Computed values

NbCu (P6₃/mmc); HISS; calculated band gap 0.0 eV
Ga4AlInAs2Sb4 (C2); HISS; calculated band gap 1.0 eV